First-principles data

| Crystal | Space group | System | Theory | Remark | Result |
|---|---|---|---|---|---|
| Ru(CH2C(CH)CH2)(CO)3(ads) on Ru(10-11) | - | - | rev-vdW-DF2 | - | Bader charge on the adsorbate (net) -1.30 e; adsorption-induced work function change at a coverage of one adsorbate per 1.59 nm² 0.12 eV; upper end of the adsorbate's harmonic vibrational spectrum 3048 1/cm |
| amorphous SiO2 surface carrying 4.1 × 10¹⁴ OH/cm² | - | band of the antisymmetric C-H stretch of CH3 bonded to N (the highest in wavenumber of 3 such; one mode per cell) at the reacting site after the step O-H* + O-Hf(C5H5)(NMe2)2* → (O)2Hf(C5H5)(NMe2)* + HNMe2 (earlier: HfCp(NMe2)3 binds at O-H and loses NMe2 as HNMe2), 1.5 nm² surface cell | rev-vdW-DF2 | such values missed their lab check in r2SCAN+rVV10; one small patch, and a learned potential made the glass; the product may have lower forms | ν̃_harm 3022 1/cm |
| reaction Ta(N(CH3)2)2N* → Ta(N(CH3)2)2* + N* on N-terminated ε-TaN(10-11) | - | - | r2SCAN+rVV10//rev-vdW-DF2 | this method puts whole depositions too far uphill | reaction energy for separately adsorbed reactants and products 1.38 eV |
| non-crystalline Al2O3 with 7.2 surface OH groups per square nanometer | - | reaction benzaldehyde → benzaldehyde* (bound by its C and its O), surface cell area 1.11 nm² | optB88-vdW//r2SCAN+rVV10 | not checked against measurements; one patch of a glass that a learned potential made; the product is barely a minimum; the slab has a lower form | ΔE, separated reactants → adsorbed products -0.22 eV |
| single Zn-for-Al substitution 2.1 Å under the mixed Al–Co termination of CoAl(110) | - | - | RPBE on rescaled rev-vdW-DF2 geometries | the same calculation in rev-vdW-DF2 missed its lab check on pure metals; run without spin, though it may be magnetic | formation energy of substitutional Zn on the Al site (referenced to the elemental solids) 1.28 eV; ΔE_seg (this site minus the equivalent site at 4.1 Å depth) 0.08 eV |
| gas-phase EI fragmentation RuCl3(OH) + e⁻ → [RuCl2(OH)]⁺ + Cl + 2e⁻ | - | - | PBE0-D3(BJ)//ωB97X-D3(BJ) | not checked against measurements | thermochemical threshold at 0 K 11.59 eV |
| InGaZnO4 (amorphous) | - | In atom (bonded to 6 O; 3.74 Å from the defect) at interstitial H (charge -1; as H on metal; nearest metals Zn at 1.8 Å, In at 1.8 Å, In at 2.6 Å, In at 3.2 Å and Ga at 3.3 Å) | HSE06 on r2SCAN geometries | such values missed their lab check, which had only other elements; a learned potential made the glass; usually not the lowest form at this charge; includes a lasting rearrangement of the glass | C_Q (e²qQ/h) of ¹¹⁵In -230 MHz |
| F* on clean Ni(100) | - | surface coverage 1.04 /nm² | r2SCAN+rVV10 | this method missed its lab check | adsorption energy E_ads (negative = exothermic) -4.57 eV; ΔE_ads relative to ½ F2(g) -3.71 eV |
| gaseous Rh(CO)3(NO) | - | name: tricarbonyl(nitrosyl)rhodium | ωB97M-V without VV10//ωB97X-D3(BJ) | not checked against measurements | mean static electronic polarisability 14.8 Å^3 |
| rutile SnO2 | P42/mnm | K on Sn's site | DD-RSH-CAM | the host's gap may be too wide | (1+/1-) charge transition level above the VBM 2.08 eV; (1+/1-) charge transition level below the CBM 2.06 eV; (1-/2-) charge transition level above the VBM 2.66 eV; (1-/2-) charge transition level below the CBM 1.48 eV; (2-/3-) charge transition level above the VBM 3.01 eV; (2-/3-) charge transition level below the CBM 1.13 eV |
| Nb7Ru6B8 | No. 175 | crystal structure from r2SCAN | r2SCAN + SOC + Boltzmann transport with a constant mean free path | the same calculation in r2SCAN missed its lab check; a component's sign depends on the scattering that is assumed; so anisotropic that a polycrystal's value can lie far from the mean | ordinary R_H at 295 K (H ∥ a, low-field limit, negative if electron-like) 3.19 ×10⁻¹⁰ m³/C; normal Hall coefficient at 295 K in a weak magnetic field parallel to c (negative for n-type conduction) -13.8 ×10⁻¹⁰ m³/C; orientationally averaged weak-field ordinary Hall coefficient at 295 K -2.46 ×10⁻¹⁰ m³/C |
| amorphous In-Ga-Zn-O (In:Ga:Zn = 2:1:2) | - | O atom (bonded to 4 In; to 3 In without the defect; 2.78 Å from the defect) at an O vacancy holding one H (charge -1; as H on metal; the missing O was bonded to 3 In and 1 Ga; nearest metals Ga at 1.6 Å, In at 2.2 Å, In at 2.4 Å, In at 2.5 Å and Ga at 3.4 Å) | LAK on r2SCAN geometries | such values missed their lab check; a learned potential made the glass; it may ionize in a larger cell; metals trap two of the electrons, and in HSE06 such forms are almost never as stable as charge +1; includes a lasting rearrangement of the glass; the sign means little, as η is near 1 | nuclear quadrupole coupling constant C_Q of ¹⁷O 2.70 MHz |
| a shorted capacitor of polar (Pca21) HfO2 (001) between RhAl(110) electrodes | - | 8 cation planes thick, CsCl-type RhAl strained to fit the film, abrupt single-domain model, polarization counted from cubic fluorite | PBEsol with a finer k-mesh on r2SCAN+rVV10 geometries | the same calculation in r2SCAN+rVV10 missed its lab check; includes any change in the interface's bonding | change in electron Schottky barrier height on polarization reversal (P away from minus toward the electrode) -0.29 eV |
| the gas-phase reaction La(tBu)3 → La(tBu)2 + tBu | - | - | ωB97M-V//PBE0-D3(BJ) | not checked against measurements | bond dissociation energy at 298 K (as an enthalpy) 240.7 kJ/mol; reaction free energy at 298 K and 1 bar 183 kJ/mol; reaction free energy at 500 K and 1 bar 142 kJ/mol; reaction free energy at 700 K and 1 bar 102 kJ/mol |
| CaPb3 | No. 221 | crystal structure from r2SCAN | LAK + Boltzmann transport with a constant mean free path | not checked against measurements; the lattice has imaginary phonons at 295 K in one or more functionals | transverse Lorentz-force magnetoresistance Δρ/ρ (mean over three axes, B × MFP = 100 T nm) 7.7 %; transverse Lorentz-force magnetoresistance Δρ/ρ (mean over three axes, B × MFP = 1000 T nm) 140 %; relative resistivity change from orbital motion in a longitudinal magnetic field, averaged over three axes at Bℓ = 100 T nm 2.2 %; relative resistivity change from orbital motion in a longitudinal magnetic field, averaged over three axes at Bℓ = 1000 T nm 16 % |
| clean bixbyite In2O3(111) | - | ligand transfer O* + NbCl5 → O-NbCl4* + Cl*, which hands Cl to a top In atom (originally bonded to 5 O), 1.78 nm² supercell | HSE06-D3(BJ)//r2SCAN+rVV10 | not checked against measurements; other bonds change too | ΔE from the separated reactants to the product -4.28 eV; product energy relative to the isolated reactants, at the most favourable site found -3.85 eV |